Simulation summary

Task: estimate the DFT (r2SCAN) result for the (01$\bar{1}$2) face of N2 Zr3 in R$\bar{3}$c.
Answer: work function 2.94 eV

Task: estimate the r2SCAN, for the best-conducting or the mean polarisation result for Mn1 Ni4 Zn3 in I4/mmm.
Answer: energy of the lowest plasmon for the best-conducting or the mean polarisation 12.77 eV

Q: What does DFT (r2SCAN) give for Ba2Al in C2/m?
A: The energy of formation is -0.15 eV per atom.

Q: What does DFT (r2SCAN) give for the (112) face of Gd1 O4 V2 in I4$_1$/amd?
A: The surface energy is 1.56 J/m².

Q: What does DFT (r2SCAN) give for Ag1 Cr1 F4 in P2$_1$/c?
A: The shear modulus is 25 GPa and the Young's modulus is 65 GPa.

Q: What does r2SCAN, from the Fermi surface give for ZrWTc2 in Fm-3m?
A: The mean plasma frequency is 4.18 eV.

Task: estimate the r2SCAN with independent particles and HSE06's gap result for Ba1 O11 Ta2 V2 in R$\bar{3}$m.
Answer: Abbe number 23.1, spread of the onset of absorption between polarisations 0.34 eV, electronic permittivity by independent particles 4.01, limiting solar efficiency of a film 30 nm thick 0.0 % and absorption coefficient at 589 nm 0.00 per μm

Q: What does hybrid DFT (HSE06) give for Pb1 Sc2 Se4 in Pnma?
A: The volume is 24.7 Å³ per atom.